Calculated properties

crystal; functional; remark; segregation energy from its most stable site in bulk Ir (negative if bound) [eV]
sulfur diffusing along a symmetric Σ3 (112)[1-10] tilt boundary in FCC iridium; r2SCAN; this method missed its lab check; -1.16